Task: estimate the r²SCAN+D3(BJ)-ATM result for the (11-20) surface of Cd3Hg2SeTe4 in R3m (4.5 Å film).
Answer: ionization potential 5.47 eV

Task: estimate the HSE result for HfNb2Mo intermetallic in No. 123.
Answer: DOS within ~0.4 eV of EF 0.906 states/eV per atom

Task: estimate the r²SCAN+D3(BJ) result for ordered Zr0.25Ti0.75Te2 in No. 166.
Answer: lattice constant a 7.627 Å, lattice parameter c 20.72 Å, ρ_calc 5.992 g/cm³, average nearest-neighbour interatomic distance 2.786 Å and mean spacing of neighbouring layers 6.906 Å

Task: estimate the r²SCAN result for an As(Si) center in Ca2Pt6Si3 (calcium platinum silicide) in No. 157 (1 out of 9).
Answer: substitutional energy 0.64 eV

Q: What does HISS give for Cu4MnSe4 in I-42m?
A: The largest local magnetic moment (spin contribution) is 4.243 Bohr magnetons.

Task: estimate the LDA result for a C(B) center (5-fold site) in CsB3H8 in No. 63 (1 out of 18) (remark: doubtful).
Answer: theoretical widest DOS gap near the Fermi level EF 2.972 eV

Task: estimate the SCAN result for ordered In0.25Al0.25Ga0.5As0.5P0.5 in No. 6.
Answer: volume 22.7 A^3/atom

Task: estimate the r²SCAN result for a Ta(Zr) center in ZrTi4Co intermetallic in No. 123 (1 out of 4).
Answer: DOS within ~0.4 eV of EF 1.072 states/eV per atom, electron spin polarization in an energy window around EF 3.19 %, total magnetic moment per cell 1.7 Bohr magnetons and largest local magnetic moment (spin contribution) 1.212 Bohr magnetons